According to HISS, a regular N atom (as a self-trapping site) near the interface of SiO2 on Si3N4 (3.1 Å into the amorphous Si3N4 from interface 1, at a site bonded to 3 Si, Fermi level at the VBM of amorphous Si3N4) (remark: one site in one model; not checked against measurements) has an energy to form charge state 0 from the neutral as-built site of 0.01 eV, an energy to form charge state -1 from the neutral as-built site of 3.92 eV and an energy to form charge state -2 from the neutral as-built site of 8.43 eV.
According to HISS, a regular Al atom (as a self-trapping site) near the interface of amorphous Al2O3 on amorphous InGa3Zn2O8 (1.9 Å into the amorphous Al2O3 from interface 2, at a site bonded to 4 O, Fermi level at the VBM of amorphous InGa3Zn2O8) (remark: one site in one model; not checked against measurements) has an energy to form charge state 0 from the neutral as-built site of 0.00 eV.
At the r2SCAN meta-GGA level, a regular O atom (as a self-trapping site) near the interface of SiO2 on the polar faces of 4H-SiC (0.9 Å into the amorphous SiO2 from interface 1, the Si face, (0001), of 4H-SiC against SiO2, at a site bonded to 2 Si, Fermi level at the VBM of 4H-SiC) (remark: one site in one model; not checked against measurements) shows an energy to form charge state 0 from the neutral as-built site of 0.00 eV.